Simulation summary

At the r²SCAN level, LaNbO4 (space group P-4m2) (remark: doubtful) shows a hole effective mass m$_h$* harmonically averaged over directions of 5.934 m_e.
According to DFT-LDA, SnF$_4$ (space group #139) (+0.8% biaxial strain in the (001) plane) (remark: doubtful) has a hole effective mass m$_h$* harmonically averaged over directions of 2.879 m_e.
At the SCAN level, TiHfSr$_2$O$_6$ (space group #25) (+3% biaxial strain in the (001) plane, other dimensions held) shows a hole effective mass m$_h$* harmonically averaged over directions of 1.517 m_e.
At the GFN1-xTB (tight binding) level, GeC$_7$ (space group #215) (+1% biaxial strain in the (001) plane, other dimensions held) shows a hole effective mass m$_h$* harmonically averaged over directions of 0.466 m_e, an elastic strain energy of 4.015 meV atom⁻¹ and a mean biaxial stress (tension positive) of 8.842 GPa.
According to WC, Zn$_3$HgS$_4$ (space group #156) (+1.12% shear strain between [1-100] and [11-20]) has a hole effective mass m$_h$* harmonically averaged over directions of 0.524 m_e.
At the GGA-PBEsol level, GeSiN2O (space group Cm) (+1.5% uniaxial strain along [100]) (remark: doubtful) shows a hole effective mass m$_h$* harmonically averaged over directions of 2.723 m_e.
According to GGA-PBE, FeBi$_2$InO$_6$ (space group #146) (remark: doubtful) has a hole effective mass m$_h$* harmonically averaged over directions of 1.930 m_e.
According to revTPSS, CdY$_2$Se$_4$ (space group #156) has a hole effective mass m$_h$* harmonically averaged over directions of 1.821 m_e.